OH-terminated SiO2(101) (α-cristobalite, single silanols, 4.9 OH nm⁻²), etch step (*O)3Si(NH2) + HF(g) → (*O)2SiF(NH2) + *OH (HF breaking the Si-O back bond), 1.63 nm² cell / HSE06-D3(BJ)//r²SCAN+rVV10 with a ωB97M-V cluster correction (remark: not checked against measurements) / ΔE_ads prior to reaction (< 0 when bound): -0.73 eV / reaction energy from separated reactants to product: 0.30 eV
Si(001)-(2×1)-H surface with the in-plane lattice strained +1.5% from its unstrained value, reaction SiH4(g) + H* → SiH3* + H2(g) (exchange with a surface group; the molecule's Si atom gives one of its own H atoms to the leaving group, and takes the surface's) at a surface Si atom, 2.44 nm² cell / rev-vdW-DF2//r²SCAN+rVV10 (remark: not checked against measurements) / adsorption energy of the reactant before it reacts (negative values mean binding): -0.21 eV / energy change on going from the separated reactants to the separated products: -0.21 eV / reaction energy ΔE, separated reactants → adsorbed products (before desorption): -0.24 eV / E_des of the gaseous product: 0.03 eV